Simulation summary

DFT (PBE) gives ordered W0.5Mo0.5Co3 (space group P-6m2, #187) an enthalpy of formation of -0.1 eV per atom.
PBE+D3 predicts that CsCl-type LiAg (space group Pm-3m) (remark: doubtful: it includes the strain energy of another functional's geometry) has an enthalpy of formation of -0.2 eV per atom.
PET-MAD-S 1.6+D3(BJ) (machine-learned potential) predicts that a 2D sheet of Bi2SeTe2 (space group R-3m, #166) (layer number N = 1) has an enthalpy of formation of -0.3 eV per atom.
PBE+D3(BJ) predicts that a sheet of BiSbSeTe2 (space group Pm) (1 layer) has an enthalpy of formation of -0.1 eV per atom.
DFT-LDA predicts that Au2BaGa3 (space group P-3m1, #164) has an enthalpy of formation of -0.5 eV per atom.
SCAN gives HfMo2ScW2 (space group Imm2, #44) (remark: doubtful: it includes the strain energy of another functional's geometry) an enthalpy of formation of -0.1 eV per atom.
rev-vdW-DF2 gives a 2D sheet of SbScSnTe4 (space group R3m, #160) (layer number N = 1) an enthalpy of formation of -0.5 eV per atom.
revPBE predicts that AlAs2GaIn4P4 (space group Cm, #8) has an enthalpy of formation of -0.3 eV per atom.
DFT (PBE) predicts that ordered AgAl0.5In0.5Cl4 (space group P-1, #2) (remark: doubtful: it includes the strain energy of another functional's geometry) has an enthalpy of formation of -1.0 eV per atom.
DFT-LDA predicts that GaAlNAs (space group P2221) has an enthalpy of formation of -0.5 eV per atom.
DFT (PBE) gives BiN2SbSr6 (space group Fm-3m, #225) an enthalpy of formation of -0.9 eV per atom.
DFT (PBEsol) gives PdSi2Ti (space group P21/m, #11) an enthalpy of formation of -0.6 eV per atom.
DFT-LDA predicts that Cd3MgO6Zn2 (space group P31m, #157) (remark: doubtful: it includes the strain energy of another functional's geometry) has an enthalpy of formation of -1.7 eV per atom.
PET-OMat-S (machine-learned potential) gives ordered PbSi1.25Ge0.75 (space group P3m1, #156) an enthalpy of formation of 0.3 eV per atom.
WC predicts that HfWO4 (space group Cmmm) (remark: doubtful: it includes the strain energy of another functional's geometry) has an enthalpy of formation of -2.6 eV per atom.
DFT-LDA gives ordered NiGe0.5Si0.5 (space group Pmn21, #31) (remark: doubtful: it includes the strain energy of another functional's geometry) an enthalpy of formation of -0.4 eV per atom.
SevenNet-l3i5 (machine-learned potential) predicts that LuYIr6C4 (space group P6/mmm) has an enthalpy of formation of 0.1 eV per atom.
DFT-LDA predicts that a sheet of BiSbGa2Te6 (space group Pm) (1 layer) (remark: doubtful: it includes the strain energy of another functional's geometry) has an enthalpy of formation of -0.1 eV per atom.
PET-OMat-S (machine-learned potential) gives FeNiB2 (space group P21/m) an enthalpy of formation of -0.3 eV per atom.
MACE-MPA-0 (machine-learned potential) gives ordered Ta0.5Nb0.5P (space group Imm2, #44) an enthalpy of formation of -0.9 eV per atom.
DFT-LDA gives Mg2Cd2SeTe3 (space group Cm) an enthalpy of formation of -0.6 eV per atom.
When NbS2 (phase not stated) is measured, the formation enthalpy is -356 kJ/mol (298.15 K). PBE+D3(BJ) predicts that NbS2 (space group P-3m1) has an enthalpy of formation of -1.1 eV per atom.
PET-OMat-S (machine-learned potential) gives ordered PdGe0.5Si0.5 (space group P21/m, #11) an enthalpy of formation of -0.5 eV per atom.
r2SCAN+D3(BJ) predicts that ordered GaTe0.5Se0.25S0.25 (space group Cm, #8) has an enthalpy of formation of -0.6 eV per atom.